Calculated properties

- NbS₄Ta in P-3m1, no. 164, (0001) in-plane biaxial strain of -2%: HSE12s density of states within about 0.4 eV of the Fermi energy 0.565 states/eV per atom
- ScPtCo2 in P4/mmm, spins up-up-down-down: LDA density of states within about 0.4 eV of the Fermi energy 1.369 states/eV per atom, largest on-site spin moment 0.898 μ_B, energy relative to the state initialized with parallel spins 9.971 meV per Co atom
- LuMn₆Se₈ in Fm-3m, no. 225: BLYP (remark: not the ground state) density of states within about 0.4 eV of the Fermi energy 0.880 states/eV per atom, spin polarisation near the Fermi level -58.51 %, largest on-site spin moment 3.769 μ_B
- BaIrO₄Sr in Cmmm, no. 65: vdW-DF-C09 (remark: doubtful: the cells may be in different spin or electronic states, so their differences needn't come from the stated change) density of states within about 0.4 eV of the Fermi energy 0.474 states/eV per atom